Computed values

We ran DFT (r2SCAN) on MgGa2GeO6 (R3) and found that its softest optical mode frequency at q = 0 (negative if unstable) is 173.5 1/cm, its average ε∞ is 3.731, its n∞ (orientational average) is 1.931 and its optical anisotropy Δn (ne − no) is -0.026.
We ran DFT-PBEsol on CaTl2I4 (C2/m) and found that its softest optical mode frequency at q = 0 (negative if unstable) is 23.26 1/cm, its average ε∞ is 5.039 and its n∞ (orientational average) is 2.245.
We ran hybrid DFT (HSE06) on LaIrGa5 (P4/mmm) (on the lattice of LaCoGa5) and found that its softest optical mode frequency at q = 0 (negative if unstable) is 80.53 1/cm.
When VFe2Ni (P4/mmm) (at 2.5 GPa) is calculated with PET-OMat-S (machine-learned potential), the softest optical mode frequency at q = 0 (negative if unstable) is 195.5 1/cm.
We ran SevenNet-0 (machine-learned potential) on Y2Ni2Te (P-6m2) (+1% biaxial strain in the (0001) plane) and found that its softest optical mode frequency at q = 0 (negative if unstable) is 84.60 1/cm.
We ran DFT-PBEsol on HfZrGeN (P-6m2) and found that its softest optical mode frequency at q = 0 (negative if unstable) is 70.41 1/cm, its basal-plane resistivity due to electron-phonon scattering at 300 K is 14.37 μΩ·cm, its phonon-limited resistivity along the c axis at 300 K is 37.20 μΩ·cm, its electron-phonon coupling strength λ is 0.501 and its electronic MFP λe (T = 300 K) is 6.414 nm.
We ran Stillinger-Weber (force field) on Cd5S3Te2 (I-4m2) (-0.75% uniaxial strain along [001]) and found that its softest optical mode frequency at q = 0 (negative if unstable) is 51.40 1/cm.
When As2Se3 (P-3m1) (+1.6% biaxial strain in the (0001) plane) is calculated with rev-vdW-DF2, the softest optical mode frequency at q = 0 (negative if unstable) is 54.35 1/cm.